- hexagonal Al$_3$RuNb$_2$ in P6$_3$/mmc, (10$\bar{1}$0) surface plane, 4.5 Å film: DFT-r2SCAN DOS near E$_F$ (about ±0.2 eV) 0.498 states/eV per atom
- tetragonal Ga$_2$Zn$_2$Y in I4/mmm, (100) surface plane, 10.1 Å film: vdW-DF3-opt2 (remark: doubtful) DOS near E$_F$ (about ±0.2 eV) 0.537 states/eV per atom
- monoclinic Sc$_5$AsSe$_5$ in C2/m, (100) surface plane, 11.4 Å film: HSE12s DOS near E$_F$ (about ±0.2 eV) 0.438 states/eV per atom
- orthorhombic Sc$_3$SiSe$_2$ in Immm, (100) surface plane, 7.6 Å film: DFT-HSE06 DOS near E$_F$ (about ±0.2 eV) 0.377 states/eV per atom